Simulation summary

r2SCAN on HSE06 geometries predicts that a Ta dopant on a Hf site (Ta_Hf) in monoclinic hafnium(IV) oxide in P21/c (charge -1, spin 1, about C1 symmetry, nucleus: O with 2 Hf at 2.00 to 2.07 Å and 1 Ta at 2.11 Å, 2.11 Å from the atom with the most spin) has an eQV_zz/h at the ¹⁷O nucleus of -1.48 MHz and a net unpaired spin inside the atomic Voronoi polyhedron of 0.082 electrons.